GaN(10-10) clean surface, reaction In (adatom) + Ga (top layer) → In (top layer) + Ga (adatom) (an adatom's exchange into the top layer), 1.32 nm² supercell by transition-state theory on RPBE//r2SCAN+rVV10 (remark: not checked against measurements) -> log10(k/s⁻¹) at 700 °C 2.8, log10(k/s⁻¹) at 900 °C 4.5, log10(k/s⁻¹) at 1100 °C 5.7
carbon at the coincidence-lattice interface between Ru(0001) and the O-terminated (0001) face of α-quartz SiO2, 1 solute per 0.82 nm², 13:4 surface unit cell match, twist angle 13.9°, SiO2 strain -0.9% and -0.9% by r2SCAN meta-GGA (remark: not checked against measurements; an idealized interface, with no sites tried inside the SiO2) -> minimum segregation energy over all sites, relative to an interstitial site in bulk Ru (negative if bound) -1.15 eV
low-density amorphous InGaZnO4 (4.75 g/cm³), O atom (neighbours Ga at 1.81 Å (which has 4 O), In at 2.04 Å (4 O), Zn at 2.40 Å (5 O); 3.43 Å from the defect) at an O vacancy (charge 0; the missing O was bonded to 1 In and 2 Zn; nearest metals In at 2.0 Å, Zn at 2.2 Å, Zn at 2.6 Å, Ga at 3.1 Å and Ga at 3.3 Å), spectrum broadened by 1 eV, photon energies calibrated using the experimental ZnO peak by r2SCAN with half a core hole (remark: not checked against measurements; a learned potential made the glass; includes a lasting rearrangement of the glass) -> O K-edge absorption cross section at the 1st of 2 peaks 0.61 Mb, O K-edge XANES peak height (absolute cross section, 2nd of 2 peaks) 1.06 Mb
a-In-Zn-O (cation ratio In:Zn = 1:3), O atom (bonded to 2 In and 2 Zn; 3.97 Å from the defect) at interstitial H (charge +1; as a hydroxyl; nearest metals Zn at 2.4 Å, Zn at 2.5 Å, Zn at 2.5 Å, Zn at 2.5 Å and In at 2.6 Å) by r2SCAN meta-GGA (remark: such values missed their lab check; a learned potential made the glass) -> ¹⁷O NMR quadrupolar coupling parameter C_Q -1.49 MHz, ηQ 0.83
SiHN(C(CH3)(NCH(CH3)2))(CH(CH3)2) adsorbed on Ni/Si-terminated NiSi(010) (axes b < a < c) by rev-vdW-DF2 (remark: this method missed its lab check) -> energy of formation from CH4(g), NH3(g), SiH4(g) and H2(g) 4.28 eV
amorphous In-Ga-Zn oxide (In:Ga:Zn = 4:1:1), O atom (bonded to 3 In; 3.38 Å from the defect) at interstitial H (charge -1; as H on metal; nearest metals In at 1.9 Å, In at 2.1 Å, In at 2.9 Å, In at 3.0 Å and Zn at 3.4 Å) by r2SCAN meta-GGA (remark: not checked against measurements; a learned potential made the glass; usually not the lowest form at this charge; without the cell's charged background, about 0.2 eV higher per unit of positive charge; with the core hole its sign may differ) -> initial-state O 1s core-level binding energy shift relative to the O average in the defect-free film -0.10 eV, O 1s binding energy shift without final-state effects, relative to the same atom in the absence of the defect 0.07 eV
an isolated pair of neutral Y and Zr atoms, lowest electronic state found by scalar-relativistic r2SCAN -> splitting between the two lowest-energy electron configurations found (R = 0.5 Å) 0.76 eV, splitting between the two lowest-energy electron configurations found (R = 0.6 Å) 0.70 eV, splitting between the two lowest-energy electron configurations found (R = 0.7 Å) 0.34 eV, splitting between the two lowest-energy electron configurations found (R = 0.8 Å) 0.35 eV, splitting between the two lowest-energy electron configurations found (R = 0.9 Å) 0.01 eV, splitting between the two lowest-energy electron configurations found (R = 1 Å) 0.60 eV
α-cristobalite SiO2(101) with 4.9 single silanols per nm², C atom (in C2H6Al; bonded to 3 H and Al; one of 2 alike) of the adsorbed product of the step O-SiMe3* + Al2Me6 → O-Al2Me5* + SiMe4 (earlier: SiMe3(NMe2) binds at O-H and loses NMe2 as HNMe2), coverage 0.61 per nm² by r2SCAN ΔSCF on r2SCAN+rVV10 geometries (remark: not checked against measurements; the product may have lower forms) -> core-level C 1s binding-energy shift (relative to C bonded to 3 H and Al in gaseous Al2Me6) -0.31 eV, initial-state part of the C 1s shift (relative to C bonded to 3 H and Al in gaseous Al2Me6) 0.21 eV, final-state (screening) part of the C 1s shift (relative to C bonded to 3 H and Al in gaseous Al2Me6) -0.52 eV
gas-phase ion-pair formation e⁻ + Hdmap → CH2NMe2⁺ + CH3CHOH⁻ + e⁻, parent molecule: 1-dimethylamino-2-propanol by ωB97M-V//ωB97X-D3(BJ) (remark: not checked against measurements) -> 0 K thermochemical threshold energy 9.15 eV
Ge(100)-(2×1), with one H on each dimer atom, reaction Ge-H* + SiH3Me → Ge-SiH2Me* + H2 (SiH3Me = methylsilane), 1.28 nm² cell, gas at 10 Pa by transition-state theory on HSE06-D3(BJ)//r2SCAN+rVV10 (remark: r2SCAN+rVV10 missed its lab check on sticking probabilities; other bonds change too) -> log10 of the net rate per site in s⁻¹ at 150 °C, ignoring competing reactions -15.6, log10 of the net rate per site in s⁻¹ at 250 °C, ignoring competing reactions -12.4, log10 of the net rate per site in s⁻¹ at 350 °C, ignoring competing reactions -10.2, log10 of the net rate per site in s⁻¹ at 450 °C, ignoring competing reactions -8.6
two-atom system of uncharged C and O in free space, energetically most favorable electronic state identified by scalar-relativistic r2SCAN -> ε_HOMO(R = 0.05 Å) -5.04 eV, ε_HOMO(R = 0.07 Å) -5.69 eV, ε_HOMO(R = 0.1 Å) -6.02 eV, ε_HOMO(R = 0.125 Å) -5.36 eV, ε_HOMO(R = 0.15 Å) -4.90 eV, ε_HOMO(R = 0.2 Å) -4.37 eV
zircon (O4SiZr), chlorine–vacancy defect pair (Cl_O–V_O), in the lowest-lying minimum on its diffusion path by DFT (PBEsol) (remark: not checked against measurements) -> lowest principal value of the elastic dipole tensor for q = +3, EF = E_VBM (positive = expansive) 4.2 eV, intermediate principal value of the force dipole tensor (elastic dipole, positive for dilation of the crystal) in the +3 charge state, EF at the valence band top 14.3 eV, highest principal component of the elastic dipole tensor, P_max (charge state +3, Fermi level at the valence band maximum, positive for expansion of the host) 20.2 eV